Computed values

Q: What does TASK give for (V_O + H) near the interface of polar-oriented GaN with overlying SiO2 (1.4 Å into the amorphous SiO2 from interface 2, the N face, (000-1), of GaN against SiO2) (remark: one site in one model; the passivant doesn't stay bonded at the defect; a nearby site is lower; a lower state of another sort isn't counted; includes a wider rearrangement of the stack; the same calculation in HSE06 missed its lab check)?
A: The transition level above valence band of GaN (+3/+1) is 1.33 eV.

Task: estimate the hybrid DFT (HSE06) result for interstitial hydrogen near the interfaces of Si3N4 with the two polar faces of GaN (2.5 Å into the GaN from interface 2, the N face, (000-1), of GaN against Si3N4, bonded to 1 N at charge +1, bonded to 2 Ga at charge -1) (remark: one site in one model; one charge is only metastable; the H stays a proton, with its electrons on the stack's own atoms; this method missed its lab check).
Answer: transition level above valence band of GaN (+1/0) 3.37 eV, transition level below conduction band of GaN (+1/0) -0.16 eV, transition level above valence band of amorphous Si3N4 (+1/0) 3.10 eV and transition level below conduction band of amorphous Si3N4 (+1/0) 1.34 eV